DFT results

Within r2SCAN+rVV10, GaB2N3 (space group Amm2) is found to have a mean Ga–neighbor distance (3 nearest neighbors) of 1.826 angstrom.
Within r2SCAN meta-GGA, Ba3Ga2GeSi (space group C2/c) is found to have a mean Ga–neighbor distance (3 nearest neighbors) of 2.530 angstrom.